[r2SCAN meta-GGA] orthorhombic SrLiZn₂Ga [Imm2]: D(E) averaged from about 0.2 eV below to about 0.2 eV above EF = 0.488 states/eV per atom, ħω_p (directional average) = 5.341 eV, ρ × λ (directional average) = 12.97 10⁻¹⁶ Ω m²
[r2SCAN meta-GGA] Ta2C [P-31m]: D(E) averaged from about 0.2 eV below to about 0.2 eV above EF = 0.328 states/eV per atom
[r2SCAN meta-GGA] trigonal MnTeF [P3m1] (remark: not the ground state): D(E) averaged from about 0.2 eV below to about 0.2 eV above EF = 0.264 states/eV per atom, ⟨vF⟩ = 7.085 10⁵ m/s, spin polarization near EF = 28.70 %, maximum spin magnetic moment on a single atom = 4.265 μ_B
[rev-vdW-DF2] Mg4IrPtAl2 [P-6m2]: D(E) averaged from about 0.2 eV below to about 0.2 eV above EF = 0.443 states/eV per atom
[DFT (PBEsol)] hcp Ru [P63/mmc], -1% uniaxial strain along [1-100]: D(E) averaged from about 0.2 eV below to about 0.2 eV above EF = 0.780 states/eV per atom, ⟨vF⟩ = 6.683 10⁵ m/s, strain-induced change in total energy = 2.178 meV/atom, applied uniaxial stress (σ > 0 for tension) = -5.603 GPa
[r2SCAN meta-GGA] MgLa2Y [P4/mmm]: D(E) averaged from about 0.2 eV below to about 0.2 eV above EF = 1.260 states/eV per atom, ⟨vF⟩ = 2.850 10⁵ m/s
[r²SCAN+SOC] tetragonal Ag₂CuSiTe₄ [I-42m], uniaxial strain ∥ [001]: +3%, transverse dimensions constant: D(E) averaged from about 0.2 eV below to about 0.2 eV above EF = 0.458 states/eV per atom, strain-induced change in total energy = 5.507 meV/atom, applied uniaxial stress (σ > 0 for tension) = 2.011 GPa
[DFT (PBEsol)] monoclinic MgV₂Se₄ [C2/m]: D(E) averaged from about 0.2 eV below to about 0.2 eV above EF = 0.496 states/eV per atom, Hill-averaged shear modulus GH = 39.84 GPa, E_Hill = 101.5 GPa, Poisson's ratio (Voigt–Reuss–Hill average) = 0.274, longitudinal wave speed cL in a polycrystal = 4.748 km/s, transverse acoustic velocity vT in polycrystalline form = 2.648 km/s
[HSE06 hybrid DFT] cubic TaRhNi₄ [F-43m], (001)-plane biaxial strain: -0.75%: D(E) averaged from about 0.2 eV below to about 0.2 eV above EF = 0.619 states/eV per atom, strain-induced change in total energy = 1.767 meV/atom, mean in-plane stress (negative in compression) = -3.263 GPa
[DFT (PBEsol)] tetragonal ZnTaN₂ [P4/mmm], using the MgTaN₂ cell parameters: D(E) averaged from about 0.2 eV below to about 0.2 eV above EF = 0.200 states/eV per atom, ⟨vF⟩ = 8.322 10⁵ m/s, ħω_p (directional average) = 6.391 eV, intraband plasma frequency ωp (E ∥ ab) = 6.740 eV, ħω_p,c = 5.629 eV, ρ × λ (directional average) = 10.99 10⁻¹⁶ Ω m²
[r2SCAN meta-GGA] tetragonal LaPdSiN [P4/nmm]: D(E) averaged from about 0.2 eV below to about 0.2 eV above EF = 0.390 states/eV per atom
[r²SCAN+rVV10] MnHfH6 [R-3m]: D(E) averaged from about 0.2 eV below to about 0.2 eV above EF = 0.152 states/eV per atom, spin polarization near EF = -99.37 %, maximum spin magnetic moment on a single atom = 1.038 μ_B
[r²SCAN-L] hexagonal TiNi₂Si [P6₃/mmc], using the ScNi₂Si cell parameters: D(E) averaged from about 0.2 eV below to about 0.2 eV above EF = 0.900 states/eV per atom
[DFT (PBEsol)] Ir2CdGa [P4/mmm]: D(E) averaged from about 0.2 eV below to about 0.2 eV above EF = 0.318 states/eV per atom, ⟨vF⟩ = 7.472 10⁵ m/s, Hill-averaged shear modulus GH = 74.45 GPa, E_Hill = 199.7 GPa, C11 = 307.7 GPa, C12 = 149.3 GPa
[r²SCAN+D3(BJ)-ATM] TaSnSSe3 [P3m1], +4.5% shear strain between [11-20] and [1-100]: D(E) averaged from about 0.2 eV below to about 0.2 eV above EF = 0.361 states/eV per atom, strain-induced change in total energy = 7.355 meV/atom, shear component of the stress tensor = 2.201 GPa
[DFT-LDA] tetragonal Ti₃MnFe₂ [P4/mmm], at 8 gigapascals: D(E) averaged from about 0.2 eV below to about 0.2 eV above EF = 0.731 states/eV per atom, maximum spin magnetic moment on a single atom = 0.002 μ_B
[mBEEF] hexagonal V₂CSb [P6₃/mmc]: D(E) averaged from about 0.2 eV below to about 0.2 eV above EF = 0.971 states/eV per atom
[HSE06 hybrid DFT] tetragonal Ru₄RhAl₅ [P4/mmm]: D(E) averaged from about 0.2 eV below to about 0.2 eV above EF = 0.512 states/eV per atom
[r²SCAN+D3(BJ)] beta-AuSe [C2/m], +0.5% uniaxial strain along [001]: D(E) averaged from about 0.2 eV below to about 0.2 eV above EF = 0.050 states/eV per atom
[r²SCAN+rVV10] Hf2PdAg [Fm-3m]: D(E) averaged from about 0.2 eV below to about 0.2 eV above EF = 1.045 states/eV per atom, ⟨vF⟩ = 3.923 10⁵ m/s
[r2SCAN meta-GGA] hexagonal CoMoN₂ [P6₃mc]: D(E) averaged from about 0.2 eV below to about 0.2 eV above EF = 0.284 states/eV per atom, spin polarization near EF = -47.39 %, maximum spin magnetic moment on a single atom = 2.210 μ_B
[HSE12s] trigonal HfMoS₃Te [P3m1], at 4 gigapascals: D(E) averaged from about 0.2 eV below to about 0.2 eV above EF = 0.481 states/eV per atom
[DFT (PBEsol)] monoclinic MoAs₂ [C2/m], shear strain of +6.75% between the [001] and [010] directions: D(E) averaged from about 0.2 eV below to about 0.2 eV above EF = 0.324 states/eV per atom, strain-induced change in total energy = 17.84 meV/atom, shear component of the stress tensor = 5.064 GPa
[optB88-vdW] rhombohedral Mg₂NiCu₃ [R-3m]: D(E) averaged from about 0.2 eV below to about 0.2 eV above EF = 0.344 states/eV per atom